We ran DFT-LDA on the (100) surface of α-VIr (space group Cmmm) (11.5 Å film) and found that its work function Φ is 4.89 eV.
When the (10-10) surface of Ti2Si (space group P-62m) (17.7 Å film) is calculated with GGA-PBEsol, the work function Φ is 4.01 eV.
When TaRu2(101) surface (space group I41/amd) (thickness t = 7.6 Å) is calculated with r²SCAN, the work function Φ is 4.35 eV.
We ran r²SCAN on Sc3Ru2Co(010) surface (space group Cmmm) (thickness t = 6.6 Å) and found that its work function Φ is 4.32 eV.
We ran WC on the (110) surface of RuCo4Ni (space group Amm2) (5.3 Å film) and found that its work function Φ is 4.25 eV.
When PtCu2Al(010) surface (space group C2/m) (thickness t = 8.3 Å) is calculated with SG4, the work function Φ is 4.35 eV.
We ran r2SCAN+rVV10 on TiPtGa(11-20) surface (space group P63/mmc) (thickness t = 8.7 Å) and found that its work function Φ is 4.92 eV.
We ran N12 on the (010) surface of CoPt5 (space group Cmmm) (17.4 Å film) and found that its work function Φ is 5.21 eV.
When VNi3(0001) surface (space group P63/mmc) (thickness t = 8.2 Å) is calculated with HISS, the work function Φ is 4.96 eV.
We ran r²SCAN on a (11-20) film of TiAuAl (about 11 Å thick) and found that its work function Φ is 4.57 eV.
We ran r²SCAN on Ni4Zn3Ge(100) surface (space group I4/mmm) (thickness t = 7.7 Å) and found that its work function Φ is 4.67 eV.
We ran r²SCAN on a slab cut parallel to the (11-20) plane of GdB2 (gadolinium diboride) (film thickness ~8 Å) and found that its work function Φ is 2.91 eV.